First-principles data

According to DFT (LDA), Cs2SBr3I3 (R3m) has a harmonic average of the effective mass of holes over crystal directions of 0.853 m0.
According to DFT (PBE), the Pd2GeSi (100) surface (Pmn2_1, no. 31) (3.5 Å thick film) has a mean nearest-neighbor separation of 2.321 Å, a height difference between the highest and lowest nuclei in the film of 2.881 Å and a min. internuclear distance of 2.309 Å.
According to DFT (LDA), the MgCd3O4 (010) surface (Cm, no. 8) (5.3 Å thick film) (remark: doubtful: it includes the strain energy of another functional's geometry) has a surface energy γ of 1.1 J/m^2.
At the WC level, the (001) surface of rutile MnF2 (P42/mnm) (5.0 Å film) (remark: not the ground state; doubtful: it includes the strain energy of another functional's geometry) shows a surface energy γ of 0.6 J/m^2.
At the r2SCAN+rVV10 level, Ga3In2AsSb4 (Cm, no. 8) (remark: doubtful: the gap is so narrow that the bands may be crossed or inverted) shows a theoretical bandgap energy of 0.1 eV.
According to PET-OMat-S (machine-learned potential), L12 PdCu3 has a compression modulus of 155 GPa.
At the DFT (r2SCAN) level, a neutral missing N atom (site 1 of 2) in β-Ge3N4 (42-atom supercell) shows a total magnetic moment per cell of 1 μB and a largest atomic spin magnetic moment of 0.053 μB.
At the PET-OMat-S+D3(BJ) (machine-learned potential) level, ZnGeN2 (R3m, no. 160) shows a formation energy of -0.2 eV atom⁻¹.
At the DFT (PBE) level, the LiBeAs (100) surface (P4/nmm, no. 129) (9.4 Å thick film) shows an ionization energy of 4.2 eV.
At the CHGNet 0.3.0 (machine-learned potential) level, Ti3Ni3O8 (R-3m, no. 166) shows a Hill shear modulus of 24.38 GPa, a polycrystalline Young's modulus (Hill) of 69.13 GPa, an elastic tensor component C11 of 186.8 GPa, an elastic tensor component C12 of 114.2 GPa, an elastic tensor component C13 of 116.4 GPa and an elastic tensor component C33 of 191.3 GPa.
According to DFT (PBEsol), a (001) film of GeO2 (about 9 Å thick, with Te for the outermost O) has a vacuum work function of 5.8 eV.
According to hybrid DFT (HSE06), the (11-20) surface of 2H-CuAlO2 (P63/mmc) (7.2 Å film) has an ionization energy of 5.7 eV.
According to MACE-MPA-0+D3(BJ) (machine-learned potential), a freestanding sheet of Sn3ZnO4 (Pmm2, no. 25) (thickness 1 layer) has a formation energy of -1.3 eV atom⁻¹.
According to DFT (PBEsol), CdRh2O4 (Fd-3m, no. 227) has a theoretical bandgap energy of 0.7 eV.
According to DFT (PBEsol), the (100) surface of TaVO4 (Cmmm) (6.6 Å film) has a vacuum work function of 4.5 eV.
According to DFT (PBEsol), a sheet of Sn2Ge2S4TeSe3 (remark: doubtful) has a vacuum work function of 5.6 eV.